DFT results

- Ti3Cu4SiGe in P-62m: OFR2 (remark: doubtful: it includes the strain energy of another functional's geometry) configurational energy (P6̄ ordering taken as zero) 1.272 meV atom⁻¹
- In₂NiIr₂Ti₃Si in Amm2, No. 38, Pm order with 55% unlike pairs: r²SCAN (remark: doubtful: a label or description may not fit the structure that was computed) electronic density of states near the Fermi level (within about 0.4 eV) 0.503 states/eV per atom, configurational energy (Amm2 ordering taken as zero) 11.97 meV atom⁻¹